Cs2CaMnF6 [Fm-3m] by r²SCAN+U → calculated lowest direct bandgap 5.12 eV
Sr3CoO5 [I4/mcm] by HSE06 → calculated lowest direct bandgap 2.08 eV
monoclinic LiGeTaO5 [No. 15] by HSE06 → calculated lowest direct bandgap 5.50 eV, calculated SOC-corrected band gap 5.45 eV, calculated smallest same-k valence-to-conduction gap with SOC 5.45 eV
monoclinic barium gadolinium molybdenum oxide (Ba2GdMoO6) [No. 12] by HSE06 → calculated lowest direct bandgap 1.26 eV
monoclinic C15H11N3O4S [No. 4] by r²SCAN+rVV10 → calculated lowest direct bandgap 1.62 eV
Ba6Mo3O14 [P3] by HSE06 → calculated lowest direct bandgap 1.40 eV
monoclinic cesium thallium plutonium chloride (CsTlPu2Cl8) [No. 10] by HSE06 → calculated lowest direct bandgap 3.61 eV
Ba3Nb2S9 [P21/c] by HSE06 → calculated lowest direct bandgap 2.27 eV, calculated SOC-corrected band gap 2.27 eV
orthorhombic strontium silver hafnium fluoride (SrAg2HfF8) [No. 47] by HSE06 → calculated lowest direct bandgap 4.51 eV, calculated SOC-corrected band gap 4.38 eV, calculated smallest same-k valence-to-conduction gap with SOC 4.43 eV
rhombohedral TlSnS2O8 [No. 148] by HSE06 → calculated lowest direct bandgap 1.41 eV, calculated SOC-corrected band gap 1.37 eV
tetragonal thallium cadmium tin sulfide (Tl2CdSnS4) [No. 121] by r²SCAN+rVV10 → calculated lowest direct bandgap 1.18 eV, calculated SOC-corrected band gap 0.95 eV
tetragonal CdAg2SiO4 [No. 82] by HSE06 → calculated lowest direct bandgap 2.22 eV, calculated SOC-corrected band gap 1.23 eV
Li2ClF [P4/nmm] by HSE06 → calculated lowest direct bandgap 8.07 eV, calculated SOC-corrected band gap 7.98 eV
Cs2WBr4Cl2 [C2/m] by r²SCAN+U+rVV10 → calculated lowest direct bandgap 1.49 eV, calculated SOC-corrected band gap 1.42 eV
K4OSe [P21/c] by HSE06 → calculated lowest direct bandgap 2.42 eV, calculated SOC-corrected band gap 2.42 eV
RaGd2CoO5 [Immm] by HSE06 → calculated lowest direct bandgap 3.46 eV, calculated SOC-corrected band gap 3.47 eV
tetragonal copper nickel sulfide (CuNiS2) [No. 115] by HSE06 → calculated lowest direct bandgap 0.42 eV
monoclinic silver niobium oxide (AgNb2O6) [No. 14] by HSE06 → calculated lowest direct bandgap 1.94 eV
monoclinic tin technetium fluoride (SnTc2F8) [No. 12] by HSE06 → calculated lowest direct bandgap 3.15 eV
hexagonal PrCoC6N6 [No. 194] by HSE06 (remark: 4f levels left out) → calculated lowest direct bandgap 6.12 eV
orthorhombic lithium radium yttrium sulfide (LiRaYS3) [No. 63] by HSE06 → calculated lowest direct bandgap 3.06 eV, calculated SOC-corrected band gap 2.80 eV, calculated smallest same-k valence-to-conduction gap with SOC 3.06 eV
Mg2Al2Po5 [P-3m1] by HSE06 → calculated lowest direct bandgap 0.27 eV, calculated SOC-corrected band gap 0.00 eV
monoclinic RaPoO3 [No. 11] by HSE06 → calculated lowest direct bandgap 2.91 eV, calculated SOC-corrected band gap 2.74 eV, calculated smallest same-k valence-to-conduction gap with SOC 2.76 eV
orthorhombic Cs3NaRe6C6N6Se8 [No. 31] by HSE06 → calculated lowest direct bandgap 2.80 eV, calculated SOC-corrected band gap 2.61 eV, calculated smallest same-k valence-to-conduction gap with SOC 2.62 eV
cubic indium tantalum fluoride (InTaF6) [No. 225] by HSE06 → calculated lowest direct bandgap 4.89 eV, calculated SOC-corrected band gap 4.78 eV, calculated smallest same-k valence-to-conduction gap with SOC 4.78 eV
monoclinic C9H11ClN6O2 [No. 4] by HSE06 → calculated lowest direct bandgap 3.55 eV, calculated SOC-corrected band gap 3.52 eV
C18H12Br2F4N2 [P-1] by HSE06 → calculated lowest direct bandgap 4.21 eV, calculated SOC-corrected band gap 4.20 eV
tetragonal Ag2CaP4O12 [No. 125] by r2SCAN → calculated lowest direct bandgap 3.23 eV
tetragonal WCs2OCl5 [No. 107] by HSE06 → calculated lowest direct bandgap 2.76 eV
LiTaCl6 [P-31m] by HSE06 → calculated lowest direct bandgap 3.78 eV, calculated SOC-corrected band gap 3.72 eV, calculated smallest same-k valence-to-conduction gap with SOC 3.75 eV
ZnS2O6F2 [P-3] by GW (G0W0@r²SCAN) → calculated lowest direct bandgap 10.14 eV, quasiparticle weight at the valence band maximum 0.82, quasi-particle pole strength at the conduction band bottom 0.87, calculated SOC-corrected band gap 9.32 eV, calculated smallest same-k valence-to-conduction gap with SOC 10.13 eV
cubic cobalt chromium selenide (CoCr2Se4) [No. 227] by r2SCAN → calculated lowest direct bandgap 0.63 eV